Computed values

Q: What does DFT (PBEsol) give for Pt3Pd (0001) [P63/mmc] (slab thickness = 7.0 Å)?
A: The vacuum work function is 5.84 eV.

Q: What does DFT (PBEsol) give for Ti4SnN2O (11-20) [P-6m2] (slab thickness = 6.1 Å)?
A: The vacuum work function is 3.61 eV.

Q: What does DFT-LDA give for a (0001)-cut slab of Fe2Co2Ge (thickness: approx. 12 Å, indexing: ordered cell, substitution: Ru for outermost Fe)?
A: The vacuum work function is 4.58 eV.

Q: What does DFT (PBEsol) give for TaNb2C2 (11-20) [R-3m] (slab thickness = 9.4 Å)?
A: The vacuum work function is 3.57 eV.

Q: What does r2SCAN meta-GGA give for the (100) surface of CoPdNi2 [I-4m2] (5.4 Å film)?
A: The vacuum work function is 4.72 eV.

Q: What does DFT (PBEsol) give for a (100) film of Ti2Al3 (about 8 Å thick ({110} on the underlying cubic axes), with Ge for the outermost Al)?
A: The vacuum work function is 3.90 eV.

Task: estimate the HSEsol result for ZrCoGe (0 0 1) [Pnma] (slab thickness = 10.7 Å).
Answer: vacuum work function 3.44 eV

Task: estimate the HSE06 hybrid DFT result for Ti3Co2Cu3 (10-10) [P-62m] (slab thickness = 16.8 Å).
Answer: vacuum work function 3.90 eV